Within DFT-r2SCAN, NiPt2 (I4/mmm) is found to have an average atomic basin volume of nickel from Bader analysis of 9.6 Å^3 and an average atomic basin volume of platinum from Bader analysis of 16.0 Å^3.

Within DFT-r2SCAN, Nb6CoSn2 (P-62m) is found to have a Nb 4d orbital occupancy per atom of 4.3, an occupied Nb 4d band center relative to the Fermi level of -2.06 eV, a Co 3d orbital occupancy per atom of 7.7, an occupied Co 3d band center relative to the Fermi level of -2.52 eV, a Sn 5s orbital occupancy per atom of 1.2 and an occupied Sn 5s band center relative to the Fermi level of -8.37 eV.

Within DFT-r2SCAN, RaZnO2 (P3121) is found to have an ab-plane effective electron mass of 0.32 m_e and a m_e*[001] of 0.31 m_e.

Within r2SCAN+U, Cu2MnO5 (C2/m) is found to have a NN Mn–O separation of 1.60 Å and a NN Cu–O separation of 1.90 Å.

Within r2SCAN+rVV10, Ni2CrTe3 (P21/m) is found to have an elastic stiffness constant C44 of 30.0 GPa, an elastic stiffness constant C55 of 19.2 GPa, an elastic stiffness constant C66 of 17.3 GPa, an elastic stiffness constant C15 of 3.6 GPa, an elastic stiffness constant C25 of 0.7 GPa and an elastic stiffness constant C35 of 18.0 GPa.

C18H13N3O (P-1) was studied in r2SCAN+rVV10, where its calculated smallest direct band-gap energy E_g,dir equals 2.90 eV.

Mg6PdBi2 (P-62m) was studied in DFT-r2SCAN, where its NN Mg–Pd separation equals 2.71 Å and its NN Mg–Bi separation equals 3.01 Å.

Sc5Ni4Si6 (Immm) was studied in DFT-r2SCAN, where its density of states at the Fermi energy equals 0.27 per eV per atom.

Within DFT-r2SCAN, Sc3Co2 (P-3m1) is found to have a NN Sc–Co separation of 2.62 Å.

Within r2SCAN+rVV10, Y7SbP5 (Cmcm) is found to have an E_f of -1.70 eV per atom.

YTiSbO6 (P-31c) was studied in DFT-r2SCAN, where its electric field gradient (EFG) V_zz at antimony nuclei equals 2.64 ×10²¹ V/m², its η_Q(Sb) equals 0.00, its Sb quadrupolar coupling magnitude equals 34.7 MHz, its maximum antimony nuclear quadrupole resonance (NQR) frequency equals 10.4 MHz, its electric field gradient (EFG) V_zz at oxygen nuclei equals 6.36 ×10²¹ V/m² and its η_Q(O) equals 0.54.

CoSn2O5 (Cmcm) was studied in r2SCAN+U, where its O 2p orbital occupancy per atom equals 5.1 and its O 2p-band center vs. VBM (occupied states) equals -3.13 eV.